Computed values

With r2SCAN+rVV10 with HSE06 band edges, we obtain for Pmmn Cu3Ge(001) on Cc Cu2SiSe3(010) (remark: this method failed a lab check: a barrier's change between two metals on one substrate) an n-type Schottky barrier height of 0.73 eV and a p-type Schottky barrier height of 0.68 eV.
With r2SCAN+rVV10, we obtain for a film of orthorhombic PbZrO3(001) on cubic ScNiSb(100) a separation work of 1.84 J/m2, a minimum interfacial distance of 1.86 Å and an interface dipole of -1.47 eV.
With DFT-r2SCAN, we obtain for the NbSn2/Ge(001) contact a specific interface energy γ_i of 0.88 J/m2.
Calculations on a film of trigonal Ca(OH)2(0001) on hexagonal Ru(0001) with r2SCAN+rVV10 (remark: an idealized interface; this method failed its lab check) yield a frozen-ion A/C of the interface of -1.1 m²/F and an extra SiO₂-equivalent thickness with electronic screening only of -0.4 Å.
Calculations on bilayer Bi with r2SCAN+rVV10 (remark: this method failed a lab check: normal stiffness) yield an out-of-plane interlayer stiffness of 59.6 GPa/nm.
Calculations on the Gd/SiGe(110) contact with r2SCAN with HSE06 band edges (remark: 4f levels left out) yield an n-type Schottky barrier height of 0.55 eV and a p-type Schottky barrier height of 0.49 eV.
Calculations on I4/mcm CuAl2(211) on Pm-3m RbCaF3(110) with r2SCAN+rVV10 with HSE06 band edges (remark: this method failed a lab check: a barrier's change between two metals on one substrate) yield an n-type Schottky barrier height of 2.06 eV and a p-type Schottky barrier height of 6.66 eV.
With r2SCAN+rVV10 with HSE06 band edges, we obtain for rhombohedral CuInO2(01-12)/tetragonal PtS(110) a valence band offset ΔE_v (positive if lower in PtS) of -0.13 eV and a conduction band offset ΔE_c (positive if lower in PtS) of -0.01 eV.